Calculated properties

With MACE-MPA-0+D3(BJ) (machine-learned potential), we obtain for Ga$_2$Al$_3$NP$_4$ [No. 1] a ΔH$_f$ of -0.59 eV atom⁻¹.
With r²SCAN, we obtain for InAu$_2$Ag$_3$ [No. 1] a ΔH$_f$ of -0.11 eV atom⁻¹.
Calculations on InZn$_2$La$_4$ [No. 166] with PBEsol yield a ΔH$_f$ of -0.23 eV atom⁻¹.
With LAK, we obtain for Ir$_{10}$Ta$_3$Hf$_3$ [No. 10] (remark: doubtful: it includes the strain energy of another functional's geometry) a ΔH$_f$ of -0.86 eV atom⁻¹.
Calculations on ordered Sr$_{0.5}$Ca$_{0.5}$Ga [No. 38] with PET-OMat-S (machine-learned potential) yield a ΔH$_f$ of -0.42 eV atom⁻¹.
Calculations on cesium manganese tribromide (CsMnBr$_3$) [No. 194] with HSE06 (remark: not the ground state) yield a ΔH$_f$ of -1.66 eV atom⁻¹.
With r²SCAN+D3(BJ), we obtain for an atomically thin sheet of Sn$_3$Zr$_2$S$_7$Se$_3$ [No. 8] (1-layer-thick film) a ΔH$_f$ of -0.95 eV atom⁻¹.
Calculations on CaZnP [C2/m] with HSE06 (remark: doubtful: it includes the strain energy of another functional's geometry) yield a ΔH$_f$ of -0.82 eV atom⁻¹.
With PET-OMat-S (machine-learned potential), we obtain for Rh$_2$Ge [No. 62] a ΔH$_f$ of -0.46 eV atom⁻¹.
With MACE-MPA-0 (machine-learned potential), we obtain for CuMgBa$_4$Ge$_4$O$_{14}$ [No. 81] a ΔH$_f$ of -2.33 eV atom⁻¹.
With rVV10, we obtain for an atomically thin sheet of NiMnS$_4$ [No. 12] (1-layer-thick film) a ΔH$_f$ of -0.42 eV atom⁻¹.
With r²SCAN, we obtain for V$_2$HfBaO$_8$ [No. 164] a ΔH$_f$ of -3.10 eV atom⁻¹.
With HSE06, we obtain for CuZrGeAs [No. 129] (remark: doubtful: it includes the strain energy of another functional's geometry) a ΔH$_f$ of -0.72 eV atom⁻¹.
Calculations on Mg2SnO4 [Pbam] with r²SCAN+D3(BJ)-ATM yield a ΔH$_f$ of -2.51 eV atom⁻¹.
With HSE06, we obtain for TiPb$_3$O$_5$ [No. 4] a ΔH$_f$ of -1.78 eV atom⁻¹.
With PET-OMat-S (machine-learned potential), we obtain for Ni$_5$Fe$_2$Cr [No. 139] a ΔH$_f$ of -0.02 eV atom⁻¹.